compound & space group & theory & net magnetic moment μ [μB per atom] \\
\hline
BaTi2Rh2 & #139 & r2SCAN & 0.00 \\
β-trilithium tantalate & - & r2SCAN & 0.00 \\
skippenite (Bi2TeSe2) & - & HSE06+D3 & 0.00 \\
TcAlGe & #43 & r2SCAN & 0.00 \\
V2CS2 & P-3m1 & r²SCAN+rVV10 & 0.00 \\
Ba3GeO & #221 & PBE & 0.00 \\
Cs4Al2O5 & P-3m1 & r2SCAN & 0.00 \\
RbPbF3 & Pnma & LDA & 0.00 \\